We ran HSE on an iron atom occupying a gallium lattice site (Fe_Ga) in beta-Ga2O3 (on Ga bonded to 6 O at 2.00 Å on average, magnetization 4 μB per cell at charge +1 and 5 μB per cell at charge 0) (remark: the spin is unsure; such energies were too low in their lab check) and found that its vertical emission energy for radiative electron capture at charge state +1 is 2.38 eV.
We ran r²SCAN on substitutional tellurium (Te_Si) in diamond cubic Si (Fd-3m) (spin state with total moment 1 μB for defect charge +1 and 0 μB for defect charge 0) (remark: such energies were too low in their lab check) and found that its vertical emission energy for radiative electron capture at charge state +1 is 0.10 eV, its vertical optical transition energy for electron ionization at q = 0 is 0.12 eV, its vertical luminescence energy for valence-band hole capture, initial defect charge 0 is 0.65 eV and its E_abs for hole photoemission to the valence band from q = +1 (vertical) is 0.68 eV.
We ran HSE on an oxygen vacancy next to a lanthanum atom occupying a hafnium lattice site (V_O–La_Hf) in m-HfO2 (on O bonded to 3 Hf at 2.08 Å on average, magnetization 1 μB per cell at charge 0 and 0 μB per cell at charge -1) (remark: such energies were too low in their lab check) and found that its vertical emission energy for radiative electron capture at charge state 0 is 0.21 eV and its vertical optical transition energy for electron ionization at q = -1 is 2.08 eV.
When a carbon interstitial (C_i) in α-Al2O3 (spin state with total moment 0 μB for defect charge 0 and 1 μB for defect charge -1) is calculated with HSE (remark: a lower electronic state was found; such energies were too low in their lab check), the vertical emission energy for radiative electron capture at charge state 0 is 1.49 eV, the vertical optical transition energy for electron ionization at q = -1 is 5.01 eV, the vertical luminescence energy for valence-band hole capture, initial defect charge -1 is 3.11 eV and the E_abs for hole photoemission to the valence band from q = 0 (vertical) is 6.62 eV.